CF3CHO on Rh(211) / rev-vdW-DF2 / shortest adsorbate-to-substrate O–Rh bond distance 1.97 angstrom / shortest adsorbate-to-substrate C–Rh bond distance 2.09 angstrom / O–C bond length in the adsorbate 1.34 angstrom / C–H bond length in the adsorbate 1.12 angstrom / d_C–C of the adsorbed species 1.53 angstrom / longest intra-adsorbate C-F bond length 1.36 angstrom